## iron atom replacing molybdenum next to a missing sulfur atom in a free-standing 2H-MoS2 monolayer
r2SCAN+rVV10 results
remark: not checked against measurements
formation energy when neutral (from bcc Fe, bcc Mo and α-S): 5.11 eV

## Se-site F in free-standing 2H-MoSe2 single layer
HSE06 hybrid DFT results
remark: not checked against measurements
ΔHf(q = 0) vs F2 gas and solid Se: -0.51 eV

## Ge on In's site beside a vacancy of Se in free-standing monolayer InSe
rev-vdW-DF2 results
remark: not checked against measurements
formation energy when neutral (from diamond-structure Ge, solid In and solid Se): 2.83 eV

## W on Se's site beside a vacancy of Se across the layer in free-standing monolayer 2H-WSe2
HSE06 hybrid DFT results
remark: not checked against measurements
formation energy when neutral (from bcc W and solid Se): 8.68 eV
E_f (q = 0, W-rich): 6.73 eV
E_f (q = 0, Se-rich): 10.62 eV